Gd2Os3Ir (space group P6_3/mmc, No. 194); r2SCAN; volumetric mass density 16.47 g/cc; energy above the convex hull of competing phases -14 meV/atom; atomisation energy per atom 7.00 eV per atom; density of states at the Fermi level 0.71 per eV per atom
Ta3WS8 (space group Imm2, No. 44); r2SCAN+rVV10; volumetric mass density 7.16 g/cc; density of states at the Fermi level 0.54 per eV per atom
Cs3BiS3 (space group P2_13, No. 198); r2SCAN+rVV10; magnetic moment 0.00 Bohr magnetons per atom
Mn5O8 (space group C2/m, No. 12); PBEsol+DMFT at 600 K, paramagnetic; largest instantaneous local magnetic moment along one axis from DMFT 4.83 μB; largest long-lived local moment along one axis in paramagnetic DMFT 4.8 μB; PM-phase electronic gap within DMFT 2.6 eV
Tl2Ti(BO3)2 (space group R-3), no spin; r2SCAN+rVV10; formation energy from the elements -2.36 eV per atom
As3PO2S4 (space group P2_1/m, No. 11); r2SCAN+D4; volumetric mass density 3.02 g/cc; energy above the convex hull of competing phases 73 meV/atom
LaSiBO5 (space group P3121); r2SCAN; magnetic moment 0.00 Bohr magnetons per atom
ordered CaTe0.2Se0.8 (space group I4/mmm, No. 139); HSE06; theoretical band-gap energy 2.57 eV
LiBeN (space group P2_13, No. 198); r2SCAN; bulk modulus 121 GPa
KAgMnO3 (space group P2_1/m, No. 11); r2SCAN+U; maximum local magnetic moment 2.59 μB; magnetisation μ0M 0.00 T; energetic preference for ferromagnetism over the lowest-lying alternative ordering -71.7 meV per magnetic atom
Cs2PbBiAs (space group C2/m); r2SCAN; volumetric mass density 5.36 g/cc; atomisation energy per atom 2.28 eV per atom
ThPtSn (space group F-43m); r2SCAN; formation energy from the elements -1.18 eV per atom
TaBeB (space group P-62m, No. 189); PBE; volume per atom 10.3 Å3/atom
Co4Be (space group P-3m1); r2SCAN; theoretical band-gap energy 0.00 eV
YbHfRe4 (space group P-3m1, No. 164); r2SCAN; bulk modulus 241 GPa
CrZrOF5 (space group P1, No. 1); r2SCAN+U; magnetic moment 0.00 Bohr magnetons per atom
La2LuCoO6 (space group P21/c); r2SCAN; volume per atom 12.7 Å3/atom
BiCrO3 (bismuth chromite) (space group I-42d, No. 122); PBE+U; magnetic moment 0.47 Bohr magnetons per atom [observed: BiCrO3 (C2/c): saturation moment per atom = 0.01 μB (in a saturating field, approximate weak net moment of antiferromagnet, below 120 K)]
AgAu2I3 (space group Cmc2_1, No. 36); HSE06; theoretical band-gap energy 2.03 eV
Hf5Ge3C (space group P6_3/mcm, No. 193); r2SCAN; formation energy from the elements -0.87 eV per atom
Li2MnSn (space group F-43m, No. 216); r2SCAN; theoretical band-gap energy 0.31 eV
AgBiSnSe3 (space group P3m1); HSE06; theoretical band-gap energy 0.46 eV
Ag9Ge2O8I (space group C2/m, No. 12); r2SCAN; formation energy from the elements -0.67 eV per atom
LaMnCuGa2 (space group I-4m2, No. 119); r2SCAN; maximum local magnetic moment 3.82 μB; magnetisation μ0M 0.00 T; absolute spin polarisation at the Fermi level 0.0 %; energetic preference for ferromagnetism over the lowest-lying alternative ordering -10.6 meV per magnetic atom
Mn2O(CN2) (space group C2, No. 5); r2SCAN; maximum local magnetic moment 3.99 μB; magnetisation μ0M 0.00 T; energetic preference for ferromagnetism over the lowest-lying alternative ordering -158.2 meV per magnetic atom
La3Au4Sn4 (space group Immm, No. 71); r2SCAN; volumetric mass density 10.12 g/cc; energy above the convex hull of competing phases 11 meV/atom; atomisation energy per atom 4.31 eV per atom; density of states at the Fermi level 0.26 per eV per atom
BaFe2N3 (space group Cmc2_1, No. 36); r2SCAN (remark: the magnetic order is undecided); maximum local magnetic moment 3.01 μB; magnetisation μ0M 0.14 T; absolute spin polarisation at the Fermi level 77 %; energetic preference for ferromagnetism over the lowest-lying alternative ordering -440 meV per magnetic atom
BaThS6 (space group Pm-3, No. 200); HSE06; formation energy from the elements -1.41 eV per atom
K3As7 (space group P-3, No. 147); r2SCAN+rVV10; formation energy from the elements -0.42 eV per atom
TeOBr2Cl2 (space group P1); DD-r2SCANH with spin-orbit coupling; theoretical band-gap energy 3.40 eV
Sr2MnRuO6 (space group I4/m); r2SCAN+rVV10 (remark: the magnetic order is undecided); maximum local magnetic moment 3.03 μB; magnetisation μ0M 0.00 T; absolute spin polarisation at the Fermi level 0.0 %; energetic preference for ferromagnetism over the lowest-lying alternative ordering -86 meV per magnetic atom
LiScTe2 (space group P-3m1); HSE06; theoretical band-gap energy 1.30 eV